Computed values

We ran RPA@r2SCAN on V3Cr3W2 in C2 and found that its alloy formation enthalpy from the Immm parent compounds V3W and Cr3W is -56.53 meV/atom.